First-principles data

r²SCAN run on GaAl3P4 (P-43m), Sn on P's site, an ordered alloy (remark: the spin is unsure) finished: unpaired electron number in the q = +1 state = 2, unpaired electron number in the q = 0 state = 1, unpaired electron number in the q = -1 state = 0.0, Sn site-projected magnetic moment inside the PAW augmentation sphere, defect charge +1 = 0.48 μ_B
r²SCAN run on InAl3P4 (P-43m, no. 215), substitutional Cr on the Al site (Cr_Al), ordered alloy finished: unpaired electron number in the q = +1 state = 2, unpaired electron number in the q = 0 state = 3, unpaired electron number in the q = -1 state = 4, unpaired electron number in the q = -2 state = 5, Cr site-projected magnetic moment inside the PAW augmentation sphere, defect charge +1 = 2.30 μ_B, Cr site-projected magnetic moment inside the PAW augmentation sphere, defect charge 0 = 2.82 μ_B
r²SCAN run on InAl7N8 (Cm, no. 8), substitutional Pt on the Al site (Pt_Al), ordered alloy, Wyckoff position 2a, coordinated by 4 N at an average distance of 1.91 Å (remark: the spin is unsure) finished: unpaired electron number in the q = +2 state = 1, unpaired electron number in the q = +1 state = 2, unpaired electron number in the q = 0 state = 3, unpaired electron number in the q = -2 state = 1, unpaired electron number in the q = -3 state = 0.0, Pt site-projected magnetic moment inside the PAW augmentation sphere, defect charge +2 = 0.42 μ_B
r²SCAN run on zinc-blende ZnSe (F-43m, no. 216), substitutional Nb on the Zn site (Nb_Zn) (remark: the spin is unsure) finished: unpaired electron number in the q = +3 state = 0.0, unpaired electron number in the q = +2 state = 1, unpaired electron number in the q = +1 state = 2, unpaired electron number in the q = 0 state = 3, Nb site-projected magnetic moment inside the PAW augmentation sphere, defect charge +2 = 0.76 μ_B, Nb site-projected magnetic moment inside the PAW augmentation sphere, defect charge +1 = 1.45 μ_B